Calculated properties

With r²SCAN, we obtain for interstitial Cl in MoN (space group Pnma) (another low site, Cl takes a site of N and pushes that atom out, Cl next to 6 Mo and 8 N, host N displaced off the lattice sites, 0.10 Å from the nearest ideal N site) a shortest Cl-Mo interatomic distance of 2.34 Å and a shortest Cl-N interatomic distance of 2.82 Å.